Simulation summary

DFT-HSE06 gives a silicon dangling bond back-bonded to three nitrogen atoms near the interface of Si3N4 on polar Al0.25Ga0.75N faces (5.1 Å into amorphous Si3N4 from interface 2 (N face, (000-1), of Al0.25Ga0.75N)) (remark: one site in one model; this method missed its lab check) an optical (vertical) defect level for charge +1 → 0, referenced to the valence band edge of Al0.25Ga0.75N of 3.44 eV, a Franck-Condon relaxation energy in charge state 0 after the vertical transition from +1 of 1.60 eV, an optical (vertical) defect level for charge 0 → +1, referenced to the valence band edge of Al0.25Ga0.75N of 0.74 eV, a Franck-Condon relaxation energy in charge state +1 after the vertical transition from 0 of 1.11 eV and a mass-weighted atomic displacement on charge capture or emission, ΔQ (+1/0) of 2.4 amu^½ Å.